According to LDA, W6PtNi (P4/mmm, tetragonal) has a density of states within about 0.2 eV of the Fermi level of 0.803 states/eV per atom.
According to PBEsol, ordered Cd0.5Zn0.5Se0.25Te0.75 (Pmm2, orthorhombic) has a formation energy of -0.42 eV/atom.